DFT results

compound  case  theory  remark  result
clean (100)-oriented TiN surface  reaction [C4H9S]* + NiCp2 → C5H5* + [C4H9S]Ni(C5H5) (NiCp2 = bis(cyclopentadienyl)nickel) at a full inhibitor layer of butanethiol (bound by BuSH → C4H9S* + ½ H2; 5.6 per nm²), less one molecule per cell,, A = 1.78 nm², P = 10 Pa  transition-state theory on r²SCAN+rVV10  not checked against measurements; from a constrained structure, not a true saddle; the final products' energy is unknown; the reference layer relaxed to a lower form; with estimated vibrations  log10 of the net rate per site in s⁻¹ at 150 °C, for this reaction in the absence of competing ones -45.2; log10 of the net rate per site in s⁻¹ at 250 °C, for this reaction in the absence of competing ones -36.5; log10 of the net rate per site in s⁻¹ at 350 °C, for this reaction in the absence of competing ones -30.6
OH-terminated amorphous HfO₂ (6.7 OH nm⁻²)  reaction imidazole* → imidazole at a full inhibitor layer of imidazole (bound by imidazole + OH* → C3H3N2* + H2O; 3.3 per nm²), A = 1.19 nm² per cell  transition-state theory on rev-vdW-DF2//r²SCAN+rVV10  r2SCAN+rVV10 missed its lab check on layers' densities and losses; no saddle was found; one patch of a glass that a learned potential made; the loss may only thin the layer; with estimated vibrations  log10 of the net rate per site in s⁻¹ at 150 °C, for this reaction in the absence of competing ones -2.6; log10 of the net rate per site in s⁻¹ at 250 °C, for this reaction in the absence of competing ones 1.3; log10 of the net rate per site in s⁻¹ at 350 °C, for this reaction in the absence of competing ones 4.0; log10 of the net rate per site in s⁻¹ at 450 °C, for this reaction in the absence of competing ones 5.9